DFT results

[PBEsol ΔSCF on r²SCAN+rVV10 geometries] bare m-ZrO2(-111) surface, surface Zr atom (bonded to 7 O, and to O of the adsorbate; 1.5 Å below the adsorbate-free surface's top heavy atom) beside intact adsorbed O3, θ = 0.75 nm⁻² (remark: its lab check passed, but had no case like this; its calibration, in a metal, may not carry over; less sure for a transition metal in a compound): Zr 3d5/2 core ionization energy (relative to the vacuum level of the surface with no adsorbate, calibrated using one experimental peak) = 186.42 eV